{"compound": "CsTaAs2O8", "space_group": "C2/m", "method": "LAK", "remark": "doubtful: it includes the strain energy of another functional's geometry", "formation energy per atom [eV/atom]": -2.1}
{"compound": "URh2Ge2", "space_group": "Fmmm, orthorhombic", "method": "MACE-MPA-0 (machine-learned potential)", "formation energy per atom [eV/atom]": -0.5}
{"compound": "LaNi2S4", "space_group": "I41/a", "system": "spins ferromagnetic", "method": "optB88-vdW", "remark": "doubtful: it includes the strain energy of another functional's geometry", "formation energy per atom [eV/atom]": -1.1}
{"compound": "divanadium phosphide", "space_group": "Pnma, orthorhombic", "method": "AM05", "remark": "doubtful: it includes the strain energy of another functional's geometry", "formation energy per atom [eV/atom]": -0.9}
{"compound": "MgAg2GeS4", "space_group": "I-42m, tetragonal", "method": "PBEsol+D3", "remark": "doubtful: it includes the strain energy of another functional's geometry", "formation energy per atom [eV/atom]": -0.6}
{"compound": "δ-Pd2Al3", "space_group": "P-3m1, trigonal", "method": "PET-OMat-S (machine-learned potential)", "formation energy per atom [eV/atom]": -0.8}
{"compound": "Ba2TiO3H", "space_group": "Immm, orthorhombic", "method": "DFT (PBEsol)", "formation energy per atom [eV/atom]": -2.4}
{"compound": "Pd3WSe5", "space_group": "R3, rhombohedral", "method": "LAK", "remark": "doubtful: it includes the strain energy of another functional's geometry", "formation energy per atom [eV/atom]": 0.1}